DFT results

- tetragonal intermetallic NiPdAl2Pb2 (space group P-4m2): RPA@r2SCAN energy of mixing ΔE_mix (reference states: NiAlPb and PdAlPb, both in space group F-43m) -3.599 meV/atom
- cubic intermetallic Ni3PdAl4Pb4 (space group P-43m): GGA-PBEsol (remark: doubtful) energy of mixing ΔE_mix (reference states: NiAlPb and PdAlPb, both in space group F-43m) 2.608 meV/atom